Compound  Symmetry  System  Theory  Remark  Result
TiSi2  Cmcm  Nb migration by the vacancy mechanism, on Ti's site, paired with a vacancy of Ti, axes a < c < b  DFT-r2SCAN  not checked against measurements; an upper bound; activation energies built on it missed their lab check  migration barrier (along [100]) 5.53 eV; upper bound on the migration barrier (within the (010) plane) 5.90 eV; upper bound on the migration barrier (in all three dimensions) 7.33 eV; top of the highest hop in which the guest moves (above the lowest guest-vacancy pair) 4.72 eV
ZrSi<sub>2</sub> (zirconium disilicide)  Cmcm  migration of the Si vacancy, self-diffusion, cell setting c < a < b  PBEsol on r2SCAN geometries  not checked against measurements; activation energies built on it missed their lab check  migration barrier (along [001]) 1.17 eV; upper bound on the migration barrier (in all three dimensions) 1.57 eV
AuAl<sub>2</sub> (purple plague)  Fm-3m  vacancy-mediated migration of Cu, substitutional on the Al site, paired with V_Al  PBEsol on r2SCAN geometries  not checked against measurements; an upper bound; activation energies built on it missed their lab check  migration barrier (in all three dimensions) 0.96 eV; top of the highest hop in which the guest moves (above the lowest guest-vacancy pair) 0.63 eV
zinc-blende ZnS  F-43m  Zn-vacancy-assisted migration of Zn-site Cu, path: the lowest for long-range travel, charge -2  DFT-HSE06  not checked against measurements  migration barrier 1.34 eV; migration volume (positive if pressure raises the barrier) -3.1 Å³; slope of the migration barrier with tensile biaxial strain in the (001) plane (minimum over orientations) -10 meV/%; slope of the migration barrier with tensile biaxial strain in the (001) plane (maximum over orientations) 56 meV/%; slope of the migration barrier with tensile strain under uniaxial stress along [110] (minimum over orientations) -18 meV/%; slope of the migration barrier with tensile strain under uniaxial stress along [110] (maximum over orientations) 36 meV/%